Compound, Symmetry, Theory, Result
AgCuV₂O₄, Cm, PBE+U, cell length a 5.468 Å; lattice constant b 3.071 Å; lattice parameter c 23.90 Å; conventional unit cell angle β 90.30 degrees
NiCu₄, R3̄m, r²SCAN, cell length a 2.511 Å; lattice parameter c 30.82 Å; volumetric mass density 9.261 g/cm^3; mean nearest-neighbor separation 2.497 Å